Calculated properties

formula & space group & method & dimensionless Fröhlich parameter α (electrons) & large electron polaron binding energy [meV] & electron large-polaron effective mass [m0] & Fröhlich coupling constant for holes & large hole polaron binding energy [meV] & large-polaron mass m_pol (holes) [m0] \\
\hline
zinc aluminate spinel & - & r2SCAN & 1.45 & 138.1 & 0.492 & 3.55 & 348.2 & 5.418 \\
tetragonal PON (phosphorus oxynitride) & I4̄m2, tetragonal & r2SCAN & 1.40 & 167.4 & 0.708 & 2.94 & 358.4 & 4.346 \\